Computed values

CaBiSbO4 (C2/m, No. 12)
functional: optB88-vdW
remark: doubtful: it includes the strain energy of another functional's geometry
formation energy per atom: -1.9 eV/atom

Mg2V2O7 (C2/m), (110) surface, 5.0 Å film
functional: DFT (PBEsol)
electron affinity χ: 4.7 eV

ordered Mg0.5Zn0.5S0.25Te0.75 (Pm, No. 6), P at the S position, site fraction 1/4
functional: DFT (PBEsol)
energy of substitution: 2.3 eV

CrRu3(001) surface (Pmmn, No. 59), slab thickness = 13.8 Å
functional: r2SCAN meta-GGA
surface formation energy: 2.7 J m⁻²

PtTeCl2 (P-1)
functional: SCAN+rVV10
remark: doubtful
orientationally averaged effective hole mass (harmonic average): 1.242 m_0

Rh5Ge3 (Pbam, No. 55)
functional: r2SCAN+D3(BJ)-ATM
computed band gap: 0.0 eV
expt.: band gap = 0 eV (a metal, no gap)

Cr4InGeC2 (P-6m2, No. 187), Al at the Ge position, site fraction 1/4
functional: DFT (PBEsol)
remark: doubtful: the cells may be in different spin or electronic states, so their differences needn't come from the stated change
M_tot per cell: 1.666 Bohr magnetons

Ti6Ni2N(100) surface (C2/m, No. 12), slab thickness = 20.1 Å
functional: v2-sregTM
computed band gap: 0.0 eV

Mg2CuInS4 (I-42m)
functional: r2SCAN meta-GGA
remark: doubtful
orientationally averaged effective hole mass (harmonic average): 0.819 m_0

YNpSb2 (P4/mmm), (110) surface, 6.1 Å film
functional: DFT-LDA
work function Φ: 4.3 eV

CoZnO2 (Pc, No. 7), F at the O position (next to 3 Co and 1 Zn), site fraction 1/16
functional: DFT (PBEsol)
electronic DOS in a window of about ±0.4 eV centered on the Fermi energy: 0.479 states/eV per atom
M_tot per cell: 0.047 Bohr magnetons
maximum local spin moment: 2.153 Bohr magnetons

14H-PbI2 (P3m1, No. 156), freestanding sheet, 4L
functional: r2SCAN+rVV10
average distance from each atom to its closest neighbor: 3.237 Å

Cd5HgTe6 (P1, No. 1), neutral Hg-on-Te antisite (site 1 of 6), 24-atom host supercell
functional: DFT (PBEsol)
computed maximum bandgap in the neighbourhood of the Fermi energy: 0.315 eV
computed E_gap (HOMO-LUMO): 0.198 eV

CaPtIn6 (P4/mmm, No. 123)
functional: optPBE-vdW
electronic DOS in a window of about ±0.4 eV centered on the Fermi energy: 0.370 states/eV per atom

Sc4GeCBi (P2_1/m, No. 11), neutral interstitial Ge, 28-atom host supercell
functional: MS-B86bl
electronic DOS in a window of about ±0.4 eV centered on the Fermi energy: 0.472 states/eV per atom

TaAu5 (Amm2, No. 38)
functional: r2SCAN meta-GGA
mean atomic volume: 17 A^3/atom